The neutral point defect V_Te (next to 1 Au and 3 Ga) in AuGaTe₂ (space group P3m1) (36 atoms per supercell, pure elements as reference) was studied in LDA, where its formation energy E_f equals 1.41 eV.